First-principles data

We ran ωB97X-D3(BJ) on gaseous TiCl3(Me-amd)⁻ (doublet, anion of: trichloro(N,N'-dimethylacetamidinato)titanium) and found that its shortest Ti-Cl distance (center to ligand) is 2.308 Å, its longest Ti-Cl distance (center to ligand) is 2.372 Å, its shortest Ti-N distance (center to ligand) is 2.046 Å, its longest Ti-N distance (center to ligand) is 2.160 Å, its smallest Cl-Ti-Cl angle is 97 degrees and its largest Cl-Ti-Cl angle is 121 degrees.